Computed values

crystal; theory; remark; refractive index at 633 nm
amorphous In38Sn35Zn27 oxide; r²SCAN with HSE06's shift; a learned potential made the glass; 2.116
amorphous In52Ga40Zn8 oxide; r²SCAN with HSE06's shift; a learned potential made the glass; 2.043
In2O3-Al2O3-Ga2O3-SnO2 glass (molar ratio 57.9:15:14:13.1); r²SCAN with HSE06's shift; a learned potential made the glass; 2.018
In2O3-SiO2-MgO glass (molar ratio 63.9:26.2:9.8); r²SCAN with HSE06's shift; a learned potential made the glass; 1.992
Al0.55La0.23Mg0.22O1.25N0.09 glass; r²SCAN with HSE06's shift; a learned potential made the glass; 1.816
amorphous Sn76Zn24 oxide; r²SCAN with HSE06's shift; a learned potential made the glass; 2.078
ZnO-SnO2-Ga2O3-In2O3 glass (molar ratio 59.1:33.3:4.8:2.7); r²SCAN with HSE06's shift; a learned potential made the glass; 2.056
amorphous Si67H33 at 2.074 g/cm³; r²SCAN with HSE06's shift; "a learned potential made the glass; this method failed a lab check: refractive index"; 3.541